Crystal  Symmetry  Functional  Resistivity–mean free path product along the worst axis [×10⁻¹⁶ Ω m²]
CaYRhPt  P4mm  r2SCAN meta-GGA  46.5